Calculated properties

HfTiSi [I4/mmm, #139] | DFT (LDA) | density of states within about 0.2 eV of the Fermi energy: 0.884 states/eV per atom
MgZr$_{3}$Au$_{2}$NiAl$_{2}$ [Amm2, #38] | BEEF-vdW | density of states within about 0.2 eV of the Fermi energy: 0.670 states/eV per atom